zinc-blende Si0.5Ge0.5, Fe interstitial (Fe_i), an ordered alloy, charge 0, spin 1, about Td symmetry, nucleus: Fe with 4 Si at 2.41 to 2.42 Å and 6 Ge at 2.80 to 2.81 Å, part of the defect and with the most spin
functional: PBEsol on HSE06 geometries
remark: transition-metal guests' couplings missed their lab check; the orbital term is left out, and may be large
isotropic ⁵⁷Fe hyperfine coupling constant A_iso: -14.9 MHz
⁵⁷Fe dipolar hyperfine parameter A_dip (A∥ = A_iso + 2A_dip): 0.00 MHz

beta-Ga2O3 (C2/m), Fe on Ga's site, charge 0, spin 5/2, on the Ga site with 6 O at a mean 2.00 Å, about Cs symmetry, nucleus: Fe with 6 O at 1.96 to 2.12 Å, part of the defect and with the most spin
functional: r2SCAN on HSE06 geometries
remark: transition-metal guests' couplings missed their lab check; the orbital term is left out, and may be large
isotropic ⁵⁷Fe hyperfine coupling constant A_iso: -16.6 MHz
⁵⁷Fe dipolar hyperfine parameter A_dip (A∥ = A_iso + 2A_dip): 0.12 MHz

diamond cubic Si, H–Fe defect pair (H_i–Fe_i), charge +2, spin 3/2, about Cs symmetry, nucleus: Fe with 10 Si at 2.42 to 2.81 Å, part of the defect and with the most spin
functional: PBEsol on HSE06 geometries
remark: transition-metal guests' couplings missed their lab check; the orbital term is left out, and may be large
isotropic ⁵⁷Fe hyperfine coupling constant A_iso: -10.6 MHz
⁵⁷Fe dipolar hyperfine parameter A_dip (A∥ = A_iso + 2A_dip): -0.07 MHz

sinoite (Si2N2O), Fe atom occupying a Si lattice site (FeSi), charge -2, spin 2, about C1 symmetry, nucleus: Fe with 1 O at 1.88 Å and 3 N at 1.98 Å, part of the defect and with the most spin
functional: PBEsol on HSE06 geometries
remark: transition-metal guests' couplings missed their lab check; the orbital term is left out, and may be large
isotropic ⁵⁷Fe hyperfine coupling constant A_iso: -13.3 MHz
⁵⁷Fe dipolar hyperfine parameter A_dip (A∥ = A_iso + 2A_dip): 5.02 MHz

hexagonal GaN, vacancy–Fe defect pair (VN–FeGa), charge +3, spin 5/2, about C3v symmetry, nucleus: Fe with 4 N at 1.90 to 2.33 Å and 3 Ga at 2.71 Å, part of the defect and with the most spin
functional: HSE06
remark: transition-metal guests' couplings missed their lab check; the orbital term is left out, and may be large
isotropic ⁵⁷Fe hyperfine coupling constant A_iso: -4.54 MHz
⁵⁷Fe dipolar hyperfine parameter A_dip (A∥ = A_iso + 2A_dip): -0.32 MHz

monoclinic HfO2 (P21/c, no. 14), Fe atom occupying a Hf lattice site (FeHf), charge -2, spin 2, about C1 symmetry, nucleus: Fe with 6 O at 2.09 to 2.32 Å, part of the defect and with the most spin
functional: DD-PBE0 on HSE06 geometries
remark: transition-metal guests' couplings missed their lab check; the orbital term is left out, and may be large
isotropic ⁵⁷Fe hyperfine coupling constant A_iso: -21.9 MHz
⁵⁷Fe dipolar hyperfine parameter A_dip (A∥ = A_iso + 2A_dip): 5.73 MHz

zincite (ZnO), Fe atom occupying a Zn lattice site (FeZn), charge +1, spin 5/2, about C3v symmetry, nucleus: Fe with 4 O at 1.89 to 1.90 Å, part of the defect and with the most spin
functional: r2SCAN on HSE06 geometries
remark: transition-metal guests' couplings missed their lab check; the orbital term is left out, and may be large
isotropic ⁵⁷Fe hyperfine coupling constant A_iso: -14.5 MHz
⁵⁷Fe dipolar hyperfine parameter A_dip (A∥ = A_iso + 2A_dip): 0.03 MHz

β-Si3N4, Fe interstitial (Fe_i), charge -2, spin 1, about Cs symmetry, nucleus: Fe with 4 Si at 2.29 to 2.42 Å and 3 N at 2.37 to 2.45 Å, part of the defect and with the most spin
functional: r2SCAN on HSE06 geometries
remark: transition-metal guests' couplings missed their lab check; the orbital term is left out, and may be large
isotropic ⁵⁷Fe hyperfine coupling constant A_iso: 39.8 MHz
⁵⁷Fe dipolar hyperfine parameter A_dip (A∥ = A_iso + 2A_dip): 1.15 MHz

alpha-quartz SiO2, Fe atom occupying a Si lattice site (FeSi), charge -1, spin 5/2, about C2 symmetry, nucleus: Fe with 4 O at 1.83 to 1.84 Å, part of the defect and with the most spin
functional: r2SCAN on HSE06 geometries
remark: transition-metal guests' couplings missed their lab check; the orbital term is left out, and may be large
isotropic ⁵⁷Fe hyperfine coupling constant A_iso: -15.9 MHz
⁵⁷Fe dipolar hyperfine parameter A_dip (A∥ = A_iso + 2A_dip): -0.08 MHz

rutile TiO2 (P42/mnm), Fe on Ti's site, charge 0, spin 2, about D2h symmetry, nucleus: Fe with 6 O at 1.87 to 2.06 Å, part of the defect and with the most spin
functional: PBEsol on HSE06 geometries
remark: transition-metal guests' couplings missed their lab check; the orbital term is left out, and may be large
isotropic ⁵⁷Fe hyperfine coupling constant A_iso: -11.9 MHz
⁵⁷Fe dipolar hyperfine parameter A_dip (A∥ = A_iso + 2A_dip): 3.37 MHz